At the DFT-HSE06 level, Ta on Hf's site next to interstitial H in monoclinic HfO2 (P21/c) (net spin 0 μB at charge +2 and 1 μB at charge +1, in a metastable form at charge +1) (remark: one charge is never the lowest (negative U); the pair isn't bound at some charges; such barriers missed their lab check, and real ones can be far lower) shows a nonradiative electron capture barrier in the Marcus approximation, charge state +2 before capture of 0.06 eV.